DFT results

HSE06 predicts that a Ti interstitial (Ti<sub>i</sub>) in monoclinic hafnia [P2<sub>1</sub>/c] (charge +1, spin 1/2, about Ci symmetry, nucleus: Hf with 7 O at 2.05 to 2.24 Å, 2.96 Å from the atom with the most spin, mean of 2 alike) (remark: hardly checked against measurements for such a metal; the isotropic part lacks core polarization) has a principal ¹⁷⁷Hf hyperfine value (smallest in size) of -4.94 MHz, a principal ¹⁷⁷Hf hyperfine value (middle in size) of -7.61 MHz and a principal ¹⁷⁷Hf hyperfine value (largest in size) of -9.65 MHz.

B2GP-PLYP-D3(BJ)//ωB97X-D3(BJ) predicts that gaseous Cu(acac)(CNMe) (name: (acetylacetonato)(methyl isocyanide)copper) (remark: not checked against measurements; the ion is at best metastable; a dipole-bound anion wouldn't show in this basis) has an adiabatic electron affinity of -0.16 eV.

ωB97M-V//ωB97X-D3(BJ) predicts that the gas-phase dissociative electron attachment e⁻ + HfCpBr → HfBr⁻ + Cp (remark: not checked against measurements; a ground state's spin is unsure; spin-contaminated) has a thermochemical threshold energy at 0 K of 4.13 eV.

rev-vdW-DF2 predicts that an ordered monolayer of the phosphonic acid C12H27O3P (R-PO(OH)2 → RPO3H* + ½ H2, R = dodecyl) on bare Ir(111) substrate (3.93 molecules per nm², 1 per cell) (remark: this kind of calculation missed its lab check) has a monolayer thickness (from the uncoated surface's top atom to the molecules', not counting H) of 13.3 Å.

optB88-vdW//rev-vdW-DF2 gives the dissociation step *CH<sub>2</sub>CH → *CH<sub>2</sub> + *CH on the (10-15) facet of Ru (remark: not checked against measurements) a reaction energy (each species adsorbed separately) of -0.36 eV.

LAK on r2SCAN geometries gives an O atom (neighbours In at 2.08 Å (which has 4 O), In at 2.18 Å (5 O), In at 2.28 Å (6 O), In at 2.33 Å (5 O); 2.65 Å from the defect) at an O vacancy (charge +2; the missing O was bonded to 3 In and 1 Ga; nearest metals In at 1.7 Å, Ga at 2.5 Å, In at 2.5 Å, In at 2.6 Å and Zn at 3.0 Å) in amorphous InGaZnO<sub>4</sub> with a low mass density of 5.53 g cm⁻³ (remark: such values missed their lab check; a learned potential made the glass; includes a lasting rearrangement of the glass) a quadrupole coupling C_Q of ¹⁷O of -2.56 MHz and a field-gradient asymmetry η of 0.58.

rev-vdW-DF2 gives Co(tmeda)Cl2 adsorbed on Co/Si-terminated CoSi(100) precovered with 14.1 Si per nm² (1.56 nm² cell, tmeda: tetramethylethylenediamine) (remark: this method missed its lab check on clean surfaces; the surface itself rearranges; an adsorbed state may be short-lived) an adsorption energy (negative if bound) of -2.30 eV.

transition-state theory on ωB97M-V//r2SCAN+rVV10 gives the reaction O-[C3H9Si]* + InMe3 → O-InMe2* + [C3H9Si]Me (InMe3 = trimethylindium) at a full inhibitor layer of (dimethylamino)trimethylsilane (bound by SiMe3(NMe2) + H* → SiC3H9* + C2H7N; 2.8 per nm²) on amorphous SiO<sub>2</sub> with 4.1 OH/nm² (1.45 nm² cell, gas at 10 Pa) (remark: not checked against measurements; one patch of a glass that a learned potential made; the slab has a lower form; with estimated vibrations) a log10 of the rate constant of the reaction from the adsorbed state in s⁻¹ (250 °C) of -11.6.